DFT results

Formula	Symmetry	System	Method	Remark	Result
monoclinic Zr3S2Se4	C2/m	2D sheet, 2-layer slab	vdW-DF	-	hole mass (harmonic mean over directions) 0.198 m_e
hexagonal Te2Se	P63mc	2D sheet, 1L nanosheet	DFT-LDA	-	hole mass (harmonic mean over directions) 0.727 m_e
monoclinic Sb6S4Te5	C2/m	-	rev-vdW-DF2	-	hole mass (harmonic mean over directions) 0.517 m_e
monoclinic CuIrS2	C2/m	-	HLE16	-	hole mass (harmonic mean over directions) 1.161 m_e
MgZnGaPN4	Pc	-	GGA-PBEsol	-	hole mass (harmonic mean over directions) 1.269 m_e; shear modulus (Hill average) 93.48 GPa; Young's modulus (Hill average) 238.7 GPa; highest zone-centre vibration of the computed cell 909.8 cm⁻¹; energy of mixing from Mg2GaPN4 and Zn2GaPN4 in the Pmn21 structure -5.774 meV/atom; Poisson's ratio (Hill average) 0.277
trigonal Mg2MnBr6	P-31m	-	rVV10	doubtful	hole mass (harmonic mean over directions) 1.180 m_e
Li3Lu3SeS5	Cm	-	r2SCAN+rVV10	-	hole mass (harmonic mean over directions) 0.826 m_e; energy of mixing from LiLuS2 and LiLuSe2 in the R-3m structure 3.623 meV/atom
monoclinic Ba2MnB2O6	C2/m	-	HISS	not the ground state; doubtful	hole mass (harmonic mean over directions) 1.461 m_e
orthorhombic ordered K2LiAl0.5Ga0.5P2	I222	-	GGA-PBEsol	doubtful	hole mass (harmonic mean over directions) 1.650 m_e
monoclinic ordered K1.5Rb0.5NaIrBr6	Cm	-	r²SCAN	doubtful	hole mass (harmonic mean over directions) 2.556 m_e
orthorhombic IrPTe	Pca21	-	r2SCAN+SOC	-	hole mass (harmonic mean over directions) 0.416 m_e
Cd3Zn3Te3SSe2	Cm	-	r²SCAN	doubtful	hole mass (harmonic mean over directions) 0.270 m_e
orthorhombic ZnIn2Se2S2	Cmm2	-	r²SCAN	-	hole mass (harmonic mean over directions) 0.396 m_e; shear modulus (Hill average) 22.71 GPa; Young's modulus (Hill average) 58.04 GPa; highest zone-centre vibration of the computed cell 317.7 cm⁻¹; energy of mixing from ZnIn2Se4 and ZnIn2S4 in the P-42m structure 2.901 meV/atom; Poisson's ratio (Hill average) 0.278
orthorhombic Y2S2Se	Immm	-	GGA-PBEsol	doubtful	hole mass (harmonic mean over directions) 0.637 m_e
tetragonal Zr2N2O	I4/mmm	-	GAM	doubtful	hole mass (harmonic mean over directions) 0.777 m_e
orthorhombic Sr2CdPAs	Cmc21	-	r2SCAN+D4	-	hole mass (harmonic mean over directions) 0.355 m_e
monoclinic KAlS2	C2/c	-	PBEsol+D3(BJ)	-	hole mass (harmonic mean over directions) 1.121 m_e
orthorhombic ordered InP0.25As0.25Sb0.5	Amm2	-	HSE	doubtful: the gap is so narrow that the bands may be inverted	hole mass (harmonic mean over directions) 0.059 m_e
monoclinic ordered CsRhSe1.5S0.5	Cm	-	r2SCAN+SOC	doubtful	hole mass (harmonic mean over directions) 0.979 m_e
monoclinic MgMoF6	C2/m	-	r2SCAN+D3(BJ)-ATM	-	hole mass (harmonic mean over directions) 6.545 m_e; largest spin moment on one atom 1.262 μB
orthorhombic Cd2HgS2Se	Cmc21	-	GGA-PBEsol	-	hole mass (harmonic mean over directions) 0.139 m_e; shear modulus (Hill average) 15.92 GPa; Young's modulus (Hill average) 43.75 GPa; Poisson's ratio (Hill average) 0.374; longitudinal speed of sound in a polycrystal 3.622 km/s; transverse speed of sound in a polycrystal 1.627 km/s
monoclinic CuSe2Cl	P21/c	2D sheet, 2-layer slab	DFT-LDA	-	hole mass (harmonic mean over directions) 0.931 m_e
CuHg2AlS4	I-4	-	r²SCAN	-	hole mass (harmonic mean over directions) 0.302 m_e; shear modulus (Hill average) 23.90 GPa; Young's modulus (Hill average) 64.46 GPa; elastic constant C11 92.59 GPa; elastic constant C12 62.82 GPa; elastic constant C13 60.83 GPa
tetragonal MgGa2Te4	I-42m	-	r2SCAN+rVV10	doubtful	hole mass (harmonic mean over directions) 0.301 m_e